First-principles data

A (001) slab of Fe-Pd compound Fe3Pd13 (space group Amm2, orthorhombic) was studied in r2SCAN, where its γ_surf equals 1.76 J/m².
Within r2SCAN+rVV10, a (112) slab of silver magnesium gallium selenide (AgMgGaSe3) (space group Cm, monoclinic) is found to have a γ_surf of 0.51 J/m².
Within r2SCAN, a (100) slab of barium lanthanum sulfide (BaLa2S4) (space group I-42d, tetragonal) is found to have a γ_surf of 0.65 J/m².
A (010) slab of Sc4Se3S (space group Cmmm, orthorhombic) was studied in r2SCAN, where its γ_surf equals 0.55 J/m².